DFT results

h-BN with C substituting for B at (0,0), (1,-1) and (1,1) and for N at (-1,-1), (0,0) and (1,0)
functional: ΔSCF with r2SCAN (spin-purified singlet)
ZPL: 1.720 eV